Simulation summary

crystal, space group, system, functional, magnetic moment of Co [μB]
Cu (copper), No. 225, "solute element Co at the (111)-oriented free surface, unreconstructed, with the B step (close-packed, with a triangular microfacet), on the vicinal (332) surface with terraces 11.7 Å wide, one Co per 7.6 Å of step, with Co as an adatom on the terrace, in an hcp hollow", GGA-PBEsol, 1.9